Li5HCl4 [I4/mmm], under uniaxial strain of +2% in the [110] direction by AM05 → volume 16.1 Å³/atom